Calculated properties

silanol-terminated SiO2(101) in the α-cristobalite structure, αOH = 4.9 OH/nm² (single silanols only), reaction O-SbI2* + H2O → O-SbI(OH)* + HI (co-reactant's ligand exchange; following O-H* + SbI3 → O-SbI2* + HI; the grafted Sb is bonded to one O of the surface), slab model with a 1.63 nm² lateral cell by RPBE//r2SCAN+rVV10 (remark: not checked against measurements) => E_ads before reaction (negative = bound) -0.38 eV, reaction energy from separated reactants to separated products 0.54 eV, energy of reaction from isolated reactants to adsorbed products, before any product desorbs 0.53 eV, desorption energy of the gaseous product 0.01 eV
clean c(4×4)α-reconstructed GaAs(001) surface, reaction In(CH3)3(g) → In(CH3)2* + CH3* (dissociative adsorption; In(CH3)2 goes to the As atom and CH3 to the Ga atom) at the two atoms of one dimer (bare Ga and bare As), dimer located midway along its block, lateral cell area 1.28 nm² by HSE06-D3(BJ)//r2SCAN+rVV10 (remark: not checked against measurements) => E_ads before reaction (negative = bound) -0.76 eV
H-Si(111) surface with each top Si atom singly terminated, etch step (*Si)3SiH + NF2(g) → (*Si)3Si• + NHF2(g) (NF2• taking H), simulation box with 1.15 nm² in-plane area by rev-vdW-DF2//r2SCAN+rVV10 (remark: not checked against measurements) => adsorption energy E_ads before reaction (negative = exothermic) -0.11 eV, reaction energy from separated reactants to separated products 0.15 eV, ΔE_rxn from isolated reactants to adsorbed products (before desorption) -0.09 eV, desorption energy of the gas-phase product 0.24 eV
Ge(111), with one H on each top Ge atom, etch step (*Ge)Si(OH)3 + H2O(g) → *GeH + Si(OH)4(g) (H2O breaking the last Si-Ge back bond), 1.25 nm² cell by HSE06-D3(BJ)//r2SCAN+rVV10 (remark: not checked against measurements) => adsorption energy E_ads before reaction (negative = exothermic) -0.47 eV, reaction energy from separated reactants to separated products -0.49 eV, ΔE_rxn from isolated reactants to adsorbed products (before desorption) -0.75 eV, desorption energy of the gas-phase product 0.25 eV
β-Si3N4(0001) slab with 6.0 NH2 and 6.0 NH surface sites per nm², reaction N-H* + SiH2(NMe2)2 → N-SiH2(NMe2)* + HNMe2 (first ligand exchange), simulation box cross-sectional area: 1.50 nm2 by rev-vdW-DF2//r2SCAN+rVV10 (remark: not checked against measurements) => adsorption energy E_ads of the reactant (negative = exothermic) -0.48 eV, reaction energy from separated reactants to separated products -0.31 eV, ΔE_rxn (separated reactants → separated products, best site found) -0.38 eV, E(adsorbed products before desorption) − E(separated reactants) -0.53 eV, desorption energy of the gas-phase product 0.22 eV
otherwise hydrogen-terminated 4H-SiC(11-20) surface, reaction CH3Cl(g) → CH3* + Cl* (dissociative adsorption; CH3 goes to the C atom and Cl to the Si atom) at two bonded surface atoms (bare Si and bare C), simulation box cross-sectional area: 1.07 nm2 by HSE06-D3(BJ)//r2SCAN+rVV10 (remark: not checked against measurements) => adsorption energy E_ads of the reactant (negative = exothermic) -0.78 eV, ΔE_rxn (separated reactants → product) -3.75 eV